At the r²SCAN level, InSc2YN (space group P2/m, No. 10) shows a mean density of states in a window of roughly ±0.4 eV centred on E_F of 0.472 states/eV per atom.
At the GAM level, Ni2LaGeN (space group C2/c, No. 15) shows a mean density of states in a window of roughly ±0.4 eV centred on E_F of 0.672 states/eV per atom.
According to GGA-PBEsol, a Ge dopant on a Si site (Ge_Si) in AlTa5Si2 (space group I4/mcm, No. 140) (6.25% Ge) has a mean density of states in a window of roughly ±0.4 eV centred on E_F of 0.289 states/eV per atom.
According to GGA-PBEsol, P substituting for C in Mn2ZnC (space group R-3m) (1 in 7) has a mean density of states in a window of roughly ±0.4 eV centred on E_F of 0.639 states/eV per atom, a spin polarisation in the vicinity of the Fermi level of -6.89 % and a largest local spin magnetic moment μ_spin of 1.923 μB.
At the r²SCAN level, a neutral Ba-on-Mg antisite defect (Ba_Mg) in ZnMg2Ba3 (space group P4/mmm, No. 123) (24-atom cell) shows a mean density of states in a window of roughly ±0.4 eV centred on E_F of 0.908 states/eV per atom.
At the optB88-vdW level, In3Pd12Pt (space group P4/mmm, No. 123) shows a mean density of states in a window of roughly ±0.4 eV centred on E_F of 0.939 states/eV per atom.
At the r²SCAN level, Sn substituting for Al in Ti2Cu3Al (space group P63/mmc) (1 in 6) shows a mean density of states in a window of roughly ±0.4 eV centred on E_F of 0.599 states/eV per atom, a spin polarisation in the vicinity of the Fermi level of 11.28 %, a total spin moment per cell of 18.04 μB and a largest local spin magnetic moment μ_spin of 1.220 μB.
At the r2SCAN+rVV10 level, a neutral Zn-on-Y antisite defect (Zn_Y) in ZnCoY2 (space group Fm-3m, No. 225) (32-atom cell) shows a mean density of states in a window of roughly ±0.4 eV centred on E_F of 0.620 states/eV per atom, a spin polarisation in the vicinity of the Fermi level of -0.98 %, a total spin moment per cell of 5.2 μB and a largest local spin magnetic moment μ_spin of 1.557 μB.
According to r²SCAN, a Sc dopant on an In site (Sc_In) (6-fold site) in In5Se8 (space group I-4m2, No. 119) (1 in 10) (remark: doubtful: the average over energy may be far from the value at the Fermi level itself, and can even change the other way) has a mean density of states in a window of roughly ±0.4 eV centred on E_F of 0.667 states/eV per atom.
At the HSE level, Ga4Nb5 (space group P63/mcm, No. 193) shows a mean density of states in a window of roughly ±0.4 eV centred on E_F of 0.340 states/eV per atom.
At the vdW-DF-cx level, Ni4PdPt (space group F-43m, No. 216) shows a mean density of states in a window of roughly ±0.4 eV centred on E_F of 1.771 states/eV per atom, a spin polarisation in the vicinity of the Fermi level of -49.84 % and a largest local spin magnetic moment μ_spin of 0.621 μB.
At the BEEF-vdW level, Nb6TaC3N4 (space group Cm, No. 8) shows a mean density of states in a window of roughly ±0.4 eV centred on E_F of 0.487 states/eV per atom.
At the GGA-PBEsol level, Ga substituting for Zn in SrPtZn (space group P63/mmc) (1 in 8) (remark: doubtful) shows a mean density of states in a window of roughly ±0.4 eV centred on E_F of 0.377 states/eV per atom.
At the HSE level, a neutral Sr vacancy in Sr2Ru3O8 (space group C2/m) (26-atom cell) shows a mean density of states in a window of roughly ±0.4 eV centred on E_F of 0.107 states/eV per atom, a spin polarisation in the vicinity of the Fermi level of -42.79 %, a total spin moment per cell of 10 μB and a largest local spin magnetic moment μ_spin of 1.789 μB.
According to HISS, SnIn (space group P-6m2, No. 187) (remark: doubtful) has a mean density of states in a window of roughly ±0.4 eV centred on E_F of 0.415 states/eV per atom.
At the r²SCAN level, a Mg dopant on a Sc site (Mg_Sc) in ScAs (space group P63/mmc, No. 194) (1 in 16) shows a mean density of states in a window of roughly ±0.4 eV centred on E_F of 0.137 states/eV per atom.